DFT results

crystal & space group & case & functional & remark & result & measured \\
\hline
monoclinic ZrSn$_3$Se$_8$ & No. 10 & - & OFR2 & doubtful: it includes the strain energy of another functional's geometry & enthalpy of formation -0.59 eV atom⁻¹ & - \\
cubic Co$_8$N & No. 225 & +4.5% shear strain between [001] and [110] & SevenNet-0 (machine-learned potential) & without LO-TO splitting & highest-frequency Γ mode without LO–TO splitting 487 1/cm & - \\
orthorhombic HgAs$_2$ & No. 69 & - & r2SCAN & doubtful: two programs disagree under PBEsol & V/N 25.7 Å³/atom & - \\
monoclinic VSeCl & No. 12 & - & TM & - & net spin moment 0.51 Bohr magnetons per atom & - \\
triclinic CaPbCl$_2$I$_2$ & No. 2 & - & rVV10 & - & B$_0$ 16 GPa & - \\
TaNbCN & R3m & - & optB88-vdW & - & density of states within about 0.2 eV of the Fermi energy 0.288 states/eV per atom; Fermi velocity averaged over the Fermi surface 7.661 10⁵ m/s & - \\
rhombohedral Ca$_2$Zn$_3$S$_4$Te & No. 160 & - & HISS & - & calculated energy band gap 1.32 eV & - \\
monoclinic Al$_2$Si$_2$SO$_5$ & No. 8 & - & HSE06 & - & enthalpy of formation -2.41 eV atom⁻¹ & - \\
cubic Pt$_7$In & No. 225 & - & mBEEF & doubtful & density of states within about 0.2 eV of the Fermi energy 1.023 states/eV per atom & - \\
15R-SiC & - & +1.6% uniaxial strain along [11-20], other dimensions held & SevenNet-l3i5 (machine-learned potential) & without LO-TO splitting & highest-frequency Γ mode without LO–TO splitting 887 1/cm & unstrained SiC (15R, R3m): highest zone-centre phonon = 965 cm⁻¹ (Raman) \\
monoclinic Fe$_5$Rh & No. 12 & - & r2SCAN & - & net spin moment 2.46 Bohr magnetons per atom & - \\
monoclinic CoAuBi$_3$ & No. 11 & +2% biaxial strain in the (001) plane & HSE06 & - & lowest zone-center optical phonon frequency (negative if imaginary) 27.80 1/cm & - \\
L12 PtPd$_3$ & - & -1% biaxial strain in the (001) plane & PBEsol & - & density of states within about 0.2 eV of the Fermi energy 1.854 states/eV per atom; total energy per atom referenced to zero strain 1.869 meV per atom; ⟨σ$_∥$⟩ (tension positive) -2.210 GPa & - \\
TaWMo4 & Cmmm & -3% biaxial strain in the (010) plane & HSE06 & - & V/N 15.2 Å³/atom & - \\
trigonal MgPb$_2$Se$_3$ & No. 164 & -1.2% biaxial strain in the (0001) plane & PBEsol & - & V/N 25.4 Å³/atom & - \\
hexagonal LaCu$_2$Ga$_3$ & No. 191 & - & AM05 & - & V/N 16.8 Å³/atom & - \\
η-Mn$_3$N$_2$ & - & -0.8% uniaxial strain along [001] & r2SCAN+rVV10 & - & V/N 10.4 Å³/atom & - \\
tetragonal Sr$_2$Fe$_2$OS$_2$Cl$_2$ & No. 139 & +2% uniaxial strain along [001], other dimensions held & HSE06 & - & largest local spin magnetic moment μ$_{spin}$ 3.574 Bohr magnetons; total energy per atom referenced to zero strain 2.136 meV per atom; uniaxial stress (tension positive) 1.709 GPa & - \\
tetragonal ordered Ta$_{0.5}$Nb$_{2.5}$In & No. 139 & - & WC & - & V/N 18.4 Å³/atom & - \\
cubic V$_3$Fe & No. 223 & - & TM & - & density of states within about 0.2 eV of the Fermi energy 0.803 states/eV per atom & - \\
triclinic CuHg$_2$GaTeSe$_2$S & No. 1 & - & vdW-DF-cx & doubtful: it includes the strain energy of another functional's geometry & enthalpy of formation -0.25 eV atom⁻¹ & - \\
Sr2HfO4 & Pbam & -3% biaxial strain in the (001) plane & PET-OMat-S (machine-learned potential) & - & lowest zone-center optical phonon frequency (negative if imaginary) 49.61 1/cm & - \\
orthorhombic Sr$_2$Lu$_2$AgAuS$_6$ & No. 38 & - & MS0 & - & enthalpy of formation -1.65 eV atom⁻¹ & - \\
hexagonal Ti$_6$InSn & No. 187 & - & HSE06 & - & V/N 17.7 Å³/atom & - \\
Mg2LaCu2 & I4/mmm & - & r2SCAN & - & calculated energy band gap 0.00 eV & - \\
monoclinic ordered SrZn$_{0.5}$Cd$_{1.5}$AlSi & No. 5 & - & r2SCAN+SOC & doubtful: it includes the strain energy of another functional's geometry & enthalpy of formation -0.30 eV atom⁻¹ & - \\
orthorhombic ordered Sr$_{0.75}$Ca$_{0.25}$Se & No. 65 & - & SCAN+rVV10 & - & m$_h$* (harmonic average over directions) 0.446 m0 & - \\
Ta2WNbC4 & Cmmm & - & PBEsol & - & density of states within about 0.2 eV of the Fermi energy 0.338 states/eV per atom; shear modulus (VRH average) 229.0 GPa; Young's modulus E in the Hill approximation 564.0 GPa; Voigt-Reuss-Hill Poisson ratio ν$_{VRH}$ 0.232; isotropic aggregate V$_P$ 7.036 km s⁻¹; transverse elastic wave velocity in the polycrystal 4.159 km s⁻¹ & - \\
Heusler VNi$_2$Sn & - & - & rSCAN & doubtful: it includes the strain energy of another functional's geometry & enthalpy of formation -0.13 eV atom⁻¹ & - \\
Ti3Se & Cmcm & on the lattice of Ti3S & MACE-MPA-0 (machine-learned potential) & - & lowest zone-center optical phonon frequency (negative if imaginary) 103.1 1/cm & - \\
Rb2MgCdF6 & Fm-3m & - & r2SCAN & - & m$_e$* 0.54 m0 & - \\
rhombohedral Ta$_4$W & No. 166 & -3% uniaxial strain along [11-20] & r2SCAN & doubtful & total energy per atom referenced to zero strain 8.936 meV per atom & - \\